Computed values

ωB97M-V//r²SCAN+rVV10 predicts that atomic H on unsupported 1L MoS₂ (coverage 0.72 per nm²) (remark: not checked against measurements) has an Ead (negative values indicate attraction to the surface) of -0.81 eV and an adsorption energy E_ads, with ½ E(H₂) as the adsorbate reference of 1.55 eV.
ωB97X-D3(BJ) gives gaseous Mg(thd)2⁺ (doublet, cation of: bis(2,2,6,6-tetramethyl-3,5-heptanedionato)magnesium) a Mg Hirshfeld charge of 0.62 e, a least positive Hirshfeld charge on one 2,2,6,6-tetramethyl-3,5-heptanedionato ligand of -0.20 e, a most positive Hirshfeld charge on one 2,2,6,6-tetramethyl-3,5-heptanedionato ligand of 0.58 e, a net Hirshfeld spin population at the Mg site of 0.01, a lowest Hirshfeld spin population on one 2,2,6,6-tetramethyl-3,5-heptanedionato ligand of 0.00 and a highest Hirshfeld spin population on one 2,2,6,6-tetramethyl-3,5-heptanedionato ligand of 0.99.
r²SCAN on r²SCAN+rVV10 geometries gives a surface Si atom (bonded to O and 2 Si, and to O of the adsorbate; 1.5 Å below the adsorbate-free surface's top heavy atom) beside reacted MoO2Cl2 (inserted into a surface Si-Si bond) on Si(100)(2×1) with 0.5 ML OH and 0.5 ML H paired on each dimer, with OH confined to one side of the row (coverage 0.85 per nm²) (remark: other products may be lower) a ground-state QTAIM charge of Si of 1.54 e and a Bader charge of Si with the core hole (hole charge included) of 0.86 e.
DD-PBE0 gives V_OH defect (one H inside an O vacancy) in a-In-Ga-Zn-O with In:Ga:Zn = 5:1:6 (remark: a learned potential made the glass; not checked against measurements; leaves out sites that trap nothing; some of its traps are shallow in r2SCAN, and may ionise in a larger cell) a σ of ε(+1/-1) over sites of 0.32 eV and a standard deviation among sites of the charge-state transition level (+1/-1), after any energetically downhill hop in either charge state of 0.32 eV.
r²SCAN+rVV10 predicts that the reaction N-SiH2(NEt2)* + H → N-SiH2* + HNEt2 (ligand's removal by a hydrogen atom; following N-H* + SiH2(NEt2)2 → N-SiH2(NEt2)* + HNEt2; the grafted Si is bonded to one NH of the surface) on β-Si₃N₄ (0001) surface with NH₂ and NH densities of 6.0 and 6.0 nm⁻², respectively (1.50 nm² cell) (remark: the saddle covers only part of the step) has a zero-point vibrational contribution to the activation energy out of the adsorbed precursor state of 0.09 eV and a zero-point vibrational contribution to the energy of the activated complex, relative to the separated reactants of 0.10 eV.
ωB97M-V//PBE0-D3(BJ) predicts that the gas-phase reaction Pb(NEt2)2 → PbH(NEt2) + EtN=CHMe (remark: not checked against measurements) has a ΔrH(298 K) of 78.0 kJ mol⁻¹, a free energy change ΔG for the reaction at 298 K, 1 bar of 21 kJ mol⁻¹, a free energy change ΔG for the reaction at 500 K, 1 bar of -21 kJ mol⁻¹ and a free energy change ΔG for the reaction at 700 K, 1 bar of -63 kJ mol⁻¹.
HISS predicts that substitutional F at the O site in a-InGaZnO with In:Ga:Zn = 1:4:1 (at an O site originally bonded to Ga at 1.83 Å, Ga at 1.87 Å, Ga at 1.97 Å, Fermi level at the conduction band minimum, against ½F2 and ½O2) (remark: a learned potential made the glass; not checked against measurements; one site in one model) has a defect formation energy E^f[X^q] for q = +1 of 0.35 eV.
r²SCAN with half a core hole gives an O atom (neighbours Ga at 1.83 Å (which has 4 O), Ga at 1.97 Å (5 O), In at 2.15 Å (6 O)) in amorphous In-Ga-Zn-O (In:Ga:Zn = 4:2:3) (defect-free, quenched sample 1, 1 eV broadening, energy scale calibrated to ZnO's measured peak) (remark: not checked against measurements; a learned potential made the glass) an O K-edge XANES peak height (absolute cross section, peak 1 of 2) of 0.92 Mb and an O K-edge XAS peak cross-section (peak 2 of 2) of 1.00 Mb.
TASK on r²SCAN+rVV10 geometries predicts that a shorted capacitor of polar (Pca21) Hf0.5Zr0.5O2 (001) between Mo(110) electrodes (8 cation planes thick, ordered alloy, bcc Mo strained to fit the film, abrupt single-domain model, polarization counted from cubic fluorite, with 1 O added for each outermost cation at its top interface, polarized away from the top interface) (remark: not checked against measurements) has an out-of-plane E-field in the film (negative if depolarizing) of -3.7 MV/cm.
rev-vdW-DF2 gives Ir(211): cyclo[C(CH₂CH₃)CH₂CH₂CH₂CH₂]* → cyclo[C(CH₂CH₃)CH₂CH₂CH₂CH]* + H* (remark: this method missed its lab check; the top lies below the separated reactants or products) an Ea from the adsorbed reactant of -0.04 eV.
PBE0-D3(BJ) on r²SCAN+rVV10 geometries predicts that one NH3 molecule in amorphous SiBCN with 8 at.% H (Si₂₈B₂₄N₅₄C₈H₁₀ model) (at one cell's lowest site, centred 2.24 Å from the nearest atom of the undisturbed glass, closest contact N to Si 2.05 Å) (remark: not checked against measurements; the glass is a bond-switching model; for the intact gas, which may also react with the glass) has an energy of solution from the gas phase (negative if energetically favourable) of -1.38 eV.
DFT (PBEsol) predicts that the rhodium (111) surface with a quarter of its top-layer atoms replaced by zirconium (remark: the added element's arrangement is assumed) has a d-band centroid of outermost-layer Rh measured from the Fermi level of -1.83 eV and a d-band centroid of outermost-layer Zr measured from the Fermi level of 0.99 eV.
r2SCAN meta-GGA predicts that amorphous gallium zinc oxide (Ga:Zn = 1:2 in atomic ratio) with interstitial hydrogen (156-atom sample no. 1, Fermi level at the conduction band minimum, against ½H2) (remark: a learned potential made the glass; the activation energy is too high, to judge by measurements) has a formation energy of the most stable site plus percolation barrier for migration, charge +1 of 0.51 eV.
r²SCAN+rVV10//rev-vdW-DF2 predicts that the reaction Nb(CH3)2* + H* → Nb(CH3)* + CH4* on Si-terminated NbSi2(10-12) (remark: this method puts whole depositions too far uphill; a bond is so stretched that an adsorbate may be little more than its pieces) has a ΔrE for separately adsorbed species of 0.06 eV.
one-shot HSE06 on r²SCAN+rVV10 orbitals and geometries gives a free-standing (-111) film of 8 cation layers cut from monoclinic (P21/c) HfO2 (in-plane lattice relaxed, with areas as cut, bare) (remark: not checked against measurements) a surface energy (mean of both faces) of 1.11 J/m2 and a ΔE_tot w.r.t. the bulk P21/c phase of 188.7 meV per cation.
HSE06 hybrid DFT gives a Si dangling bond (backed by three N) with Al in place of the Si near the interface of SiO2 on Si3N4 (2.0 Å into the amorphous Si3N4 from interface 1) (remark: one site in one model; this method missed its lab check) a one third of the trace of the 27Al hyperfine tensor A, atom with the most spin, charge state -1 of 872.1 MHz.
r²SCAN+rVV10 predicts that a surface Ru atom (bonded to 9 Ru, and to S of the adsorbate; 1.1 Å below the adsorbate-free surface's top heavy atom) beside intact adsorbed BuSH on Ru(0001) with one hcp-bound O atom per four top-layer Ru atoms (2×2 periodicity) (coverage 0.99 per nm²) has a min. Ru-Ru bond distance of 2.60 Å, a longest Ru-Ru bond distance of 2.72 Å and a distance from surface Ru to the bonded S atom of the adsorbate of 2.40 Å.
ωB97X-D3(BJ) gives the gas-phase silylation SiBr4 + Si2H6 → SiH3SiBr3 + SiH3Br a S(products) − S(reactants) at 298 K and 1 bar of 18.0 J/(mol K) and a ΔZPE_rxn of 2.5 kJ mol⁻¹.
r²SCAN+rVV10 predicts that Zr(NEtMe)4 adsorbed on bare β-Ga2O3(010) (coverage 0.49 per nm², intact) (remark: not checked against measurements; partly dissociated, with a bond stretched by over 18%; the surface is metastable, as it has a lower form; a bond of the surface opens) has an Ead (negative values indicate attraction to the surface) of -5.87 eV.
r2SCAN meta-GGA gives P substituting for Mo at the (112)[1-10] symmetric tilt grain boundary in C11b MoSi2 (4.89 solute atoms per nm²) a shortest P–Si interatomic distance of 2.45 Å, a shortest P–Mo interatomic distance of 2.64 Å, a Q_Bader of solute P of -0.76 e and a dilation normal to the GB plane relative to the clean GB of 0.37 Å.
RPBE predicts that an O dangling bond (backed by two Hf) near the interface of amorphous HfO2 on monolayer WS2 (1.1 Å into the amorphous HfO2 from interface 2, total charge 0, reaction: O-H + H′2 → O-H′ + HH′) (remark: one path at one site in one model; not checked against measurements) has a relative energy of the initial configuration (zero: neutral passivated defect alone + gaseous H₂) of 0.89 eV, a saddle-point energy measured from the neutral passivated site and a gas-phase H₂ molecule at infinite separation of 3.53 eV and a relative energy of the final state (zero = neutral passivated site alone + H₂ gas) of 0.89 eV.
DFT (PBEsol) predicts that Cu ad-cluster of 2 atoms on Cu(111) (lowest form found, unreacted with the surface) (remark: the same calculation in r2SCAN+rVV10 missed its lab check) has an energy gain per atom on clustering of isolated adatoms (positive if clustering is favorable) of 0.12 eV, a binding energy of one atom to the rest of the adsorbed cluster, relative to an isolated adatom (positive if bound) of 0.24 eV, an E_f/atom, referenced to the bulk metal of 0.84 eV and an E_bind per atom, free-atom reference (positive = stable) of 3.24 eV.
HSE06 on r²SCAN geometries gives an In atom (bonded to 6 O; 3.61 Å from the defect) at interstitial H (charge -1; as H on metal; nearest metals In at 1.8 Å, Ga at 1.8 Å, In at 3.1 Å, Ga at 3.1 Å and In at 3.4 Å) in amorphous In-Ga-Zn oxide (In:Ga:Zn = 3:1:1) (remark: such values missed their lab check, which had only other elements; a learned potential made the glass; usually not the lowest form at this charge) a QCC C_Q for In-115 of -153 MHz.
r²SCAN+rVV10 gives single-layer Ga₂Se₃ with an α-In₂Se₃-type structure (at -2% biaxial strain, uniform polarization reversal at fixed lattice, starting with the fourfold metal below and sixfold above, s is the path length over all atoms) (remark: not checked against measurements) an energy relative to the start at s = 2.18 Å of 70.1 meV per 5-atom cell.